According to HSE06, SrIr2P2 [P3_221, no. 154] has a calculated energy band gap of 0.62 eV. According to r2SCANh, wallisite TlPbCuAs2S5 (non-spin-polarized) has a calculated energy band gap of 2.08 eV.